Computed values

When diffusion of the substitutional Zr–V_Ru complex along the [1-10]-axis Σ3 (111) symmetric tilt grain boundary of RuAl (CsCl type) is calculated with RPBE (remark: not checked against measurements; the defect's lowest form includes an antisite, and might come apart), the segregation energy relative to the same defect in bulk RuAl (negative = favourable) is -1.29 eV. When diffusion of the interstitial O along the coincidence interface of RuAl(110) with Si-terminated 3C-SiC(111) (matched at 13:20 surface cells, rotated by 16.1°, SiC strained by 0.8% and -1.3%) is calculated with DFT (r2SCAN) (remark: this method missed its lab check; an idealized interface), the segregation energy relative to the same defect in bulk RuAl (negative = favourable) is -2.63 eV. We ran DFT (PBEsol) on diffusion of the interstitial N along the coincidence interface of RuAl(110) with Ti(0001) (heterointerface cell of 10:18 surface cells at 5.3°, Ti lattice strained to fit by -2.2% and -4.2%) (remark: the same calculation in r2SCAN missed its lab check; an idealized interface; the defect probably lies lower away from the interface) and found that its segregation energy relative to the same defect in bulk RuAl (negative = favourable) is -2.47 eV.